DFT results

At the r2SCAN+rVV10 level, the band of the O-H stretch of hydrogen-bonded OH bonded to Si (one mode per cell) at the reacting site before the step O-H* + O-Ru(C5H5)* → (O)2Ru* + CpH (earlier: RuCp2 binds at O-H and loses Cp as CpH) on amorphous SiO₂ with a surface OH density of 4.1 nm⁻² (simulation cell of 1.5 nm²) (remark: such values missed their lab check in r2SCAN+rVV10; one small patch, and a learned potential made the glass) shows a harmonic wavenumber of 3510 cm-1 and a harmonic wavenumber with D in place of H of 2563 cm-1.
According to RPBE at r2SCAN's lattice, magnesium at the silicon position complexed with germanium at the silicon position in beta-silicon nitride (charge -1, Cs symmetry, local vibrational mode: the highest of 2, mostly of atoms other than the defect's Mg) has a harmonic wavenumber of 1204 cm-1.